HfO2: monoclinic HfO2 with 1 C and 2 F added, structure f1b87f was studied in DFT-r2SCAN, where its energy from the start equals -3.16 eV.
Within PBEsol, MoTe2: monolayer MoTe2 with 1 N, 1 O and 1 H added, and 1 Mo removed, structure 6501cf is found to have an energy from the start of 0.71 eV.
Within PBEsol, TiN: the TiN(001) surface with 2 Cl and 1 H added, and 1 Ti removed, structure 287b42 is found to have an energy from the start of -1.84 eV.
Si: silicon with 5 H added, structure 699ff2 was studied in PBEsol, where its energy from the start equals -0.31 eV.
SiC: 4H-SiC with 3 O added and 1 C removed, in charge state +2, structure 8d5e4d was studied in DFT-r2SCAN, where its energy from the start equals -2.64 eV.
In2O3: In2O3 with 1 Ga, 1 O and 1 H added, and 1 In removed, in charge state +1, structure d258ff was studied in PBEsol, where its energy from the start equals -0.01 eV.
Within PBEsol, SiO2: α-quartz with 1 C and 2 H added, in charge state +2, structure ff2d3c is found to have an energy from the start of 0.76 eV.
Within PBEsol, Al2O3: α-Al2O3 with 4 N added and 2 O removed, in charge state −2, structure 3777f7 is found to have an energy from the start of -0.23 eV.
Within PBEsol, WS2: monolayer WS2 with 1 O and 2 H added, and 2 W removed, structure c3795e is found to have an energy from the start of 0.29 eV.